{"formula": "Ca2Ir2Ge(110) slab", "sg": "C2/c, no. 15", "case": "Ca-terminated, with Ir beneath", "xc": "r2SCAN", "average surface stress (f_xx + f_yy)/2 (positive in tension) [N/m]": 1.2}
{"formula": "BaMn(CO3)2(10-14) slab", "sg": "R-3, no. 148", "case": "O-terminated, with O and O beneath", "xc": "r2SCAN+U", "magnetization integrated within the sphere around each topmost Mn atom [μB]": 4.19}
{"formula": "zinc blende Si0.5Ge0.5", "case": "P_Ge-P_Si pair, an ordered alloy", "xc": "r2SCAN", "remark": "P_Ge–P_Si(+2) can rearrange into a lower defect; P_Ge–P_Si can rearrange into a lower defect", "charge-state transition level (2+/+) referenced to the VBM [eV]": 0.05}
{"formula": "wollastonite (CaSiO3)", "sg": "P-1, no. 2", "case": "N_O center, site 2i at 0.27 0.32 0.28", "xc": "r2SCAN with HSE06 band edges", "number of singly occupied orbitals in the +2 charge state": 1, "number of singly occupied orbitals in the 0 charge state": 1, "number of singly occupied orbitals in the -1 charge state": 0.00}
{"formula": "CuCo4GaS8(110) slab", "sg": "F-43m, no. 216", "case": "terminated by 2 S, with 2 Co beneath, from the bulk band edges", "xc": "HSE06", "E_vac − E_CBM [eV]": 4.91}
{"formula": "low quartz (SiO2)", "case": "F_O-H_i pair", "xc": "HSE06", "pair binding energy (isolated defects minus complex) for Fermi energy at the valence band edge [eV]": -0.65, "pair binding energy (isolated defects minus complex) for Fermi energy at mid-gap [eV]": 1.18, "pair binding energy (isolated defects minus complex) for Fermi energy at the conduction band edge [eV]": -0.55}
{"formula": "Tutton's salt K2Fe(SO4)2·6H2O(001) slab", "case": "terminated by H (out of OH2), with H, OH (out of OH2), 2 O, H, K, SO2H, O, H, FeO2, H, O, SO2H, K, H, 2 O, OH2, H, H, OH2 and 2 O beneath, from the bulk band edges", "xc": "r2SCAN+U", "ionisation energy [eV]": 5.16}
{"formula": "Ni3Sn4", "sg": "C2/m, no. 12", "case": "hafnium dissolved at low concentration", "xc": "r2SCAN", "remark": "it replaces Sn", "solution enthalpy at the solid solubility limit [eV]": 1.11, "misfit volume ΔV [Å³ per solute atom]": -0.9}
{"formula": "NbSbF10(010) slab", "sg": "P-1, no. 2", "case": "F-terminated, with F and F beneath, from the bulk band edges", "xc": "r2SCAN+rVV10", "ionisation energy [eV]": 10.90}
{"formula": "BaHgSe2", "sg": "Pmc2_1, no. 26", "case": "N_Se center, site 2b at 0.5 0.02 0.28, in the growth that favours it most", "xc": "r2SCAN+rVV10 with HSE06 band edges", "formation energy in the +3 charge state with the Fermi level at the valence band maximum [eV]": 4.07, "formation energy in the +2 charge state with the Fermi level at the valence band maximum [eV]": 3.48, "formation energy in the +1 charge state with the Fermi level at the valence band maximum [eV]": 3.83, "formation energy in the 0 charge state with the Fermi level at the valence band maximum [eV]": 4.49, "formation energy in the -1 charge state with the Fermi level at the valence band maximum [eV]": 5.17}
{"formula": "InSe", "sg": "R3m", "xc": "HSE06", "theoretical electronic band gap of a single layer [eV]": 2.44}
{"formula": "ErPdP", "sg": "Pnma", "case": "(100) surface, ending in Er over Pd", "xc": "r2SCAN", "average surface stress (f_xx + f_yy)/2 (positive in tension) [N/m]": 0.1}